Task: estimate the r2SCAN+rVV10 result for a neutral missing W atom (next to 2 Se, 4 Te and 2 W) in W2Mo2SeTe7 in Pm (24-atom cell).
Answer: mean outward displacement of first-shell atoms from the defect site 0.052 Å and largest displacement magnitude among host-lattice atoms 0.599 Å

Q: What does LDA give for Ti at the vanadium position in SbVS4 in P-6m2 (1 in 4) (remark: doubtful)?
A: The total magnetic moment per cell is 2.979 μ_B and the maximum site-projected spin moment is 1.038 μ_B.

Q: What does LDA give for SnSi2CGe2 in P3m1?
A: The E_form is 0.3 eV atom⁻¹.

Task: estimate the PBE+D3(BJ) result for the (11-20) surface plane of AlGaAs2 (aluminum gallium arsenide) in P3m1 (8.0 Å film).
Answer: E_vac − E_CBM 3.8 eV